Computed values

At the optB88-vdW//r²SCAN+rVV10 level, butylphosphonic acid adsorbed on amorphous SiO₂ with 4.1×10¹⁴ OH/cm² (1.45 nm² of surface per supercell) (remark: not checked against measurements; one patch of a glass that a learned potential made; the slab has a lower form) shows a molecular adsorption energy (negative if bound) of -1.73 eV.